First-principles data

We ran rev-vdW-DF2 on scission of Zr(C2H5)Cl3* into ZrCl3* and C2H5* on Al-terminated ZrAl3 (110) in the D0₂₃ (ZrAl3-type) structure (remark: this method puts whole depositions too far uphill) and found that its reaction energy E_rxn, non-interacting separate adsorbates is 0.44 eV.
When the reaction O-H* + O-Zr(C5H5)(NMe2)2* → (O)2Zr(C5H5)(NMe2)* + HNMe2 (later ligand exchange; following O-H* + ZrCp(NMe2)3 → O-Zr(C5H5)(NMe2)2* + HNMe2; the grafted Zr is bonded to two O and one OH of the surface) on (001) surface of monoclinic HfO2, hydroxylated with 7.6 bridging OH per nm² (simulation cell of area 1.06 nm²) is calculated with HSE06-D3(BJ)//r2SCAN+rVV10 (remark: not checked against measurements), the energy of the separated products relative to the initial state is 0.18 eV, the reaction energy to separated products at the most favourable site found is 0.06 eV, the ΔE_rxn to the adsorbed products, prior to product desorption is -1.19 eV and the energy of desorption of the volatile reaction product is 1.37 eV.
When the reaction AlH(CH3)2* → AlH(CH3)* + CH3* on Al-terminated RuAl(100) precovered with 2.5 (EtCp) per nm² (A = 1.61 nm²) is calculated with rev-vdW-DF2 (remark: this method puts whole depositions too far uphill; the layer rearranges into a higher form than its reference, and a lower one may exist; the search may have missed a lower arrangement of the layer), the reaction energy E_rxn, non-interacting separate adsorbates is 0.23 eV.
When the reaction Si2H6(g) → SiH3* + SiH3* (dissociative adsorption; SiH3 goes to the In adatom and SiH3 to the In rest atom) at an adatom and the nearest rest atom (bare In and bare In) on clean InN(0001)-2×2 with In adatoms (1.30 nm² cell) is calculated with r2SCAN+rVV10 (remark: not checked against measurements; its electronic state is in doubt), the reaction energy relative to the separated reactants is -0.86 eV.
We ran rev-vdW-DF2 on the reaction AlH2(Me-amd)* → AlH2* + Me-amd* on Al/Cu-terminated θ-CuAl2(101) (Me-amd: N,N'-dimethylacetamidinate) (remark: this method puts whole depositions too far uphill) and found that its reaction energy E_rxn, non-interacting separate adsorbates is 0.29 eV.
We ran RPBE//r2SCAN+rVV10 on the etch step F(g) → F (on the site's own Ge), with the surface's Ge-F parted, and Si-F formed (the first reaction of F• near the Ge-Si back bond of (*Si)GeF3; once the site has reacted with 2 F2) on Si0.5Ge0.5(100)-(2×1), with one F on each dimer atom (at a site where one Ge atom starts bonded to F at 1.70, F at 1.74, F at 1.75, Si at 2.38 Å, 1.22 nm² cell) (remark: not checked against measurements; its electronic state is in doubt; one random arrangement of the alloy) and found that its reaction energy from the separated reactants to the product is -3.35 eV.
We ran r2SCAN+rVV10 on the etch step (*Ge)3GeF + Cl2(g) → (*Ge)2GeClF + *GeCl (Cl2 breaking the Ge-Ge back bond) on Ge(111) whose top-layer Ge atoms each carry one F (cell area 1.25 nm²) (remark: not checked against measurements) and found that its reaction energy from the separated reactants to the product, at the best site found is -0.66 eV.
We ran rev-vdW-DF2 on the elementary step SiI2CH3* → SiICH3* + I* at the Si/Ti-terminated (0001) surface of Ti5Si3 (remark: not checked against measurements; the program warned about an electronic state) and found that its reaction energy E_rxn, non-interacting separate adsorbates is -1.24 eV.
We ran r2SCAN+rVV10//rev-vdW-DF2 on the reaction Hf(CH3)2(Cp)* → Hf(CH3)2* + (Cp)* on Si-terminated HfSi(210) (axes b < c < a) (remark: this method puts whole depositions too far uphill) and found that its reaction energy E_rxn, non-interacting separate adsorbates is 0.98 eV.
We ran optB88-vdW//rev-vdW-DF2 on the reaction Rh(hfac)* + O* → Rh(CF3C(O)CC(CF3)O)* + OH* on Rh(100) (hfac: hexafluoroacetylacetonate) (remark: this method puts whole depositions too far uphill; a bond is so stretched that an adsorbate may be little more than its pieces; a ligand is bound by another atom than usual) and found that its reaction energy E_rxn, non-interacting separate adsorbates is -0.12 eV.
When the etch step (*O)2Si(OH)2 + HCl(g) + H2O(g) → (*O)2SiCl(OH) + H2O(g) + H2O(g) (HCl replacing OH, with H2O as the proton's relay) on OH-covered SiO2 (0001) surface (α-quartz model) with 9.7 silanediol-type hydroxyls per nm², counted as OH (cell area 1.44 nm²) is calculated with r2SCAN+rVV10 (remark: not checked against measurements), the ΔEr from isolated reactants to desorbed products is 0.48 eV, the reaction energy to the adsorbed products, referenced to the separated reactants, excluding desorption is -0.31 eV and the combined desorption energy of the two gas-phase products is 0.80 eV.
When the etch step (*Si)3SiBr + Br(g) → (*Si)2SiBr2 + *Si• (Br• breaking the Si-Si back bond) on Si(111), with one Br on each top Si atom (1.15 nm² cell) is calculated with rev-vdW-DF2//r2SCAN+rVV10 (remark: not checked against measurements; the product isn't quite the equation's; without the halogen atom's spin-orbit coupling), the reaction energy from the separated reactants to the product, at the best site found is 1.33 eV.
We ran RPBE//rev-vdW-DF2 on bond scission in CH3OH* to give CH3* and OH* on Ru(0001) with a pre-existing CH2CHCHCH2 adlayer of density 2.0 nm⁻² (A = 1.02 nm²) (remark: not checked against measurements) and found that its reaction energy E_rxn, non-interacting separate adsorbates is -0.40 eV.
When the splitting of surface-bound CH3CH2CH2C into surface-bound CH3CH2CHC and one hydrogen adatom on the silicon/titanium-terminated (131) face of C54 TiSi2 (a-axis shortest, c-axis longest) is calculated with RPBE//rev-vdW-DF2 (remark: not checked against measurements), the reaction energy E_rxn, non-interacting separate adsorbates is 0.21 eV.
We ran RPBE//rev-vdW-DF2 on the splitting of adsorbed CO into carbon and oxygen adatoms on the (111) surface of iridium precovered with 3.9 CO per square nanometer (A = 1.03 nm²) (remark: not checked against measurements) and found that its reaction energy E_rxn, non-interacting separate adsorbates is 1.59 eV.
We ran r2SCAN+rVV10 on the reaction Ta-N + H2S → Ta-SH + H-N of one molecule with one Ta-N bond in amorphous Ta3N5 (at one 2.09 Å bond picked as typical, with the attacked Ta bonded to 5 N, and the leaving N to 4 Ta at angles of 97°, 99° and 148° to the bond) (remark: this method missed its lab check on reaction energies; a learned potential made the glass; other bonds change too; the search is unsure in glasses with a metal; the attacked bond doesn't fully break) and found that its ΔE_rxn (vs. free molecule + empty glass, negative = favourable) is 1.29 eV.